Calculated properties

With r2SCAN, we obtain for monoclinic CFe2Ge2Y2 (C2/m, no. 12) a volume per atom of 17 Å^3/atom.